With r²SCAN, we obtain for Au₃In in R-3m a modulus of rigidity of 14 GPa and a Young's modulus E of 41 GPa.
With r²SCAN, we obtain for Ni₅PdSbTe₂ in I4mm a modulus of rigidity of 35 GPa and a Young's modulus E of 94 GPa.